crystal, case, functional, result
gaseous IrHCl⁻, "triplet, anion of: chlorohydridoiridium", ωB97X-D3(BJ), Ir-H distance 1.650 Å; Ir-Cl distance 2.353 Å; Cl-Ir-H angle 180 degrees
gaseous IrHF2⁻, "doublet, anion of: difluorohydridoiridium", ωB97X-D3(BJ), Ir-H distance 1.535 Å; Ir-F distance (center to ligand) 1.960 Å; F-Ir-F angle 172 degrees; F-Ir-H angle 94 degrees
gaseous IrH⁻, "doublet, anion of: iridium monohydride", ωB97X-D3(BJ), Ir-H distance 1.552 Å
metathesis reaction IrF₆ + SiH(CH₃)₃ → IrHF₅ + SiF(CH₃)₃ in the gas phase, -, ωB97X-D3(BJ), Ir-H distance (new bond in the first product) 1.59 Å; Ir-H Mayer bond order (new bond in the first product) 0.88; Hirshfeld charge on the Ir in the first product 0.77 e; Si-F distance (new bond in the second product) 1.62 Å; Si-F Mayer bond order (new bond in the second product) 1.07; Hirshfeld charge on the Si in the second product 0.45 e